formula  system  method  result
(110) surface of silicon with every outermost atom terminated by a single hydrogen atom  etch step (*Si)(*SiH)2Si• + CH3Cl(g) → (*Si)(*SiH)2SiCl + CH3(g) (the dangling bond taking Cl from CH3Cl), lateral cell size: 1.25 nm²  r²SCAN+rVV10  change in the cell's outward dipole (at the transition state, from the surface before the step) 0.19 e Å; Hirshfeld charge of the reacting Si atom (at the transition state) 0.05 e; Hirshfeld charge of the reacting C atom (at the transition state) -0.08 e; Hirshfeld charge of the reacting Cl atom (at the transition state) -0.04 e; change in the cell's outward dipole (after the step, with any gaseous product gone, from the surface before the step) -0.10 e Å
H-terminated Si(001)-(2×1)  reaction Ga(CH3)3(g) + H* → Ga(CH3)2* + CH4(g) (exchange with a surface group; the two bonds swap partners) at a surface Ge atom next to Ge, computational cell spanning 2.36 nm^2  r²SCAN+rVV10  change in the cell's outward dipole (at the transition state, from the surface before the step) 0.28 e Å; Hirshfeld charge of the reacting Ge atom (at the transition state) 0.00 e; Hirshfeld charge of the reacting H atom (at the transition state) 0.00 e; Hirshfeld charge of the reacting Ga atom (at the transition state) 0.37 e; Hirshfeld charge of the reacting C atom (at the transition state) -0.18 e; change in the cell's outward dipole (after the step, with any gaseous product gone, from the surface before the step) 0.23 e Å
hydroxylated α-Al2O3(0001), with 15.3 bridging OH per nm²  reaction O-H* + P(NMe2)3 → O-P(NMe2)2* + HNMe2 (first ligand exchange), 1.37 nm² cell  r²SCAN+rVV10  change in the cell's outward dipole (after the step, with any gaseous product gone, from the surface before the step) 0.01 e Å